Simulation summary

elemental silicon [#227], interstitial hafnium atom at a 30° Shockley partial dislocation, Burgers vector 1/6⟨112⟩, line along ⟨110⟩, glide plane (111), core structure: glide set, with its core atoms paired along the line, one defect per 15.4 Å of line
functional: DFT (r2SCAN)
nearest-neighbour distance of Hf in the bulk, charge state +1: 2.51 Å
Lowdin charge of Hf, bulk defect in charge state +1: 0.06 e
m_Hirshfeld(Hf) in the bulk, q = +1: 0.80 Bohr magnetons